Simulation summary

With DD-RSH-CAM, we obtain for P on N's site in wurtzite AlN (P63mc) (remark: this charge state isn't settled) a distance from the P atom to its nearest neighbour, Al (charge 0) of 2.19 Å and a displacement of the P atom from the lattice site (charge 0) of 0.03 Å.